formula  case  theory  remark  nuclear quadrupole coupling constant C_Q of ¹⁷O [MHz]  asymmetry ηQ of the quadrupole coupling tensor
amorphous In-Ga-Zn oxide (In:Ga:Zn = 2:1:3)  O atom (bonded to 2 In, 1 Ga and 1 Zn; 3.35 Å from the defect) at an O vacancy holding one H (charge -1; as H on metal; the missing O was bonded to 2 In and 2 Zn; nearest metals Zn at 1.7 Å, In at 1.8 Å, Zn at 2.0 Å, In at 2.4 Å and In at 3.5 Å)  r2SCAN meta-GGA  such values missed their lab check; a learned potential made the glass; it may ionize in a larger cell; metals trap two of the electrons, and in HSE06 such forms are almost never as stable as charge +1  3.21  0.66